DFT results

Task: estimate the rev-vdW-DF2 result for NiI2 adsorbed on Al-terminated Ni2Al3(10-11).
Answer: zero-point energy change on adsorption 0.02 eV, net Bader charge on the adsorbate -2.66 e, work function change on adsorption (one adsorbate per 1.21 nm²) 0.62 eV and highest harmonic wavenumber of the adsorbate 213 cm-1

Task: estimate the rev-vdW-DF2 result for Sc(MeCp)3 adsorbed on Sc/Si-terminated ScSi(010) (axes c < a < b) (remark: an adsorbed state has a lower form, perhaps behind a barrier).
Answer: zero-point energy change on adsorption -0.04 eV, net Bader charge on the adsorbate -0.84 e, work function change on adsorption (one adsorbate per 1.6 nm²) -0.15 eV and highest harmonic wavenumber of the adsorbate 3143 cm-1

Task: estimate the rev-vdW-DF2 result for Al(N(CH3)2)2Cl adsorbed on Al/Ru-terminated RuAl(110).
Answer: zero-point energy change on adsorption 0.04 eV, net Bader charge on the adsorbate 0.01 e, work function change on adsorption (one adsorbate per 1.01 nm²) -0.64 eV and highest harmonic wavenumber of the adsorbate 3022 cm-1

Task: estimate the rev-vdW-DF2 result for the CH2CO adsorbate on Rh(100).
Answer: zero-point energy change on adsorption 0.08 eV, net Bader charge on the adsorbate -0.55 e, work function change on adsorption (one adsorbate per 1.16 nm²) -0.18 eV and highest harmonic wavenumber of the adsorbate 3109 cm-1

Task: estimate the rev-vdW-DF2 result for CH3NC(CH3)NCH2 adsorbate on Al/Cu-terminated η2-CuAl(001) slab (axes b < c < a).
Answer: zero-point energy change on adsorption 0.07 eV, net Bader charge on the adsorbate -1.60 e, work function change on adsorption (one adsorbate per 1.23 nm²) -0.62 eV and highest harmonic wavenumber of the adsorbate 3062 cm-1